Simulation summary

| crystal | symmetry | system | theory | remark | electron work function [eV] |
|---|---|---|---|---|---|
| tetragonal intermetallic Zr2NbIn | P4/mmm, No. 123 | (110) surface, 12.4 Å thin film | DFT-PBEsol | - | 4.3 |
| monoclinic CaNi3Sb2 (calcium nickel antimonide) | C2/m, No. 12 | (100) surface, 21.3 Å thin film | DFT-PBEsol | - | 4.1 |
| hexagonal intermetallic Mg2Ni3In | P63/mmc, No. 194 | (11-20) surface, 7.6 Å thin film | HSE12s | - | 3.8 |
| monoclinic intermetallic Y3FeAg | P21/m, No. 11 | (010) surface, 3.8 Å thin film | DFT-HSE06 | - | 2.9 |
| orthorhombic intermetallic Sr2Pd2Ga | Fdd2, No. 43 | (100) surface, 5.1 Å thin film | DFT-HSE06 | - | 2.8 |
| orthorhombic intermetallic AgSn5 | Cmmm, No. 65 | (010) surface, 7.3 Å thin film | DFT-r2SCAN | - | 4.1 |
| hexagonal intermetallic Ta2PdAl3 | P63/mmc, No. 194 | (10-10) surface, 13.4 Å thin film | MS-PBEl | - | 4.1 |
| hexagonal intermetallic BaCa3Pd | P63/mmc, No. 194 | (10-10) surface, 14.1 Å thin film | DFT-PBEsol | - | 2.5 |
| rhombohedral TiTaCN | R3m, No. 160 | (11-20) surface, 9.2 Å thin film | DFT-PBEsol | - | 3.7 |
| SrTiSn3 | P63/mmc | (11-20) surface, 13.8 Å film | DFT-r2SCAN | - | 4.2 |
| cubic Hf2Ru6C (hafnium ruthenium carbide) | Fm-3m, No. 225 | (111) surface, 13.7 Å thin film | DFT-r2SCAN | - | 4.7 |
| tetragonal intermetallic IrNi | I41/amd, No. 141 | (100) surface, 5.4 Å thin film | vdW-DF-C09 | - | 5.1 |
| tetragonal RhPdAs (rhodium palladium arsenide) | P4/nmm, No. 129 | (100) surface, 5.8 Å thin film | DFT-HSE06 | - | 4.7 |
| Y3Cu4Zn2 | C2/m | (010) surface, 4.3 Å film | vdW-DF3-opt2 | - | 3.1 |
| tetragonal intermetallic RuPtNi2Al2 | P4mm, No. 99 | (110) surface, 9.9 Å thin film | DFT-HSE06 | - | 4.9 |
| hexagonal intermetallic V2W | P63/mmc, No. 194 | (10-10) surface, 4.2 Å thin film | r²SCAN+SOC | - | 4.4 |
| cubic intermetallic ZrBi | P213, No. 198 | (001) surface, 5.8 Å thin film | r²SCAN+rVV10+SOC | - | 4.4 |
| orthorhombic La3AlO (lanthanum aluminum oxide) | Cmcm, No. 63 | (100) surface, 5.7 Å thin film | DFT-PBEsol | - | 2.5 |
| orthorhombic intermetallic La3Cu | Pnma, No. 62 | (100) surface, 7.0 Å thin film | DFT-PBEsol | - | 3.0 |
| tetragonal intermetallic Ti2CrZn | P4/mmm, No. 123 | (110) surface, 6.5 Å thin film | TM | - | 4.4 |
| monoclinic PdTe5 (palladium telluride) | P2/m, No. 10 | (100) surface, 15.3 Å thin film | DFT-PBEsol | - | 4.7 |
| cubic intermetallic IrSn2 | Fm-3m, No. 225 | (311) surface, 7.7 Å thin film | DFT-r2SCAN | - | 4.6 |
| hexagonal intermetallic Zr3Rh2AuAl3 | P-62m, No. 189 | (10-10) surface, 6.3 Å thin film | DFT-PBEsol | - | 4.0 |
| orthorhombic intermetallic MnPt3Cu | Cmcm, No. 63 | (010) surface, 9.2 Å thin film | HSE12s | not the ground state | 5.6 |